Computed values

Q: What does DFT-r2SCAN give for interstitial O next to interstitial O in alpha-quartz SiO2 (P3221) (charge -2, C1 symmetry, atom: one of the defect's two O, with 1 O and 1 Si as neighbours) (remark: further local modes may be missing)?
A: The bond angle O-O-Si is 106 degrees.

Task: estimate the r²SCAN on r²SCAN+rVV10 geometries result for a Cl atom (bonded to Ta; Cl-Ta 2.35 Å) of intact adsorbed TaCl5 on a-InGaZnO4 (6.9 OH/nm²) (adsorption density 0.86 nm⁻²) (remark: one small patch, and a learned potential made the glass; the surface is metastable, as it has a lower form; at best metastable, as a reacted form is lower; a bond of the surface opens).
Answer: Bader charge of Cl (ground state) -0.57 e, Bader charge of Cl (with the core hole, counting its charge) 0.09 e and adsorbate's gain of Bader electrons with the core hole (which overstates the charge transfer) 0.27